Calculations on the 18 In atoms in amorphous indium gallium zinc oxide with an atomic ratio of In:Ga:Zn = 1:2:1 (defect-free, quenched sample 5) with r²SCAN (remark: not checked against measurements; a learned potential made the glass) yield an initial-state ΔBE(In 1s), avg. of the 10 atoms bonded to 5 O vs. avg. of all In of 0.14 eV and an initial-state ΔBE(In 1s), avg. of the 7 atoms bonded to 6 O vs. avg. of all In of -0.19 eV.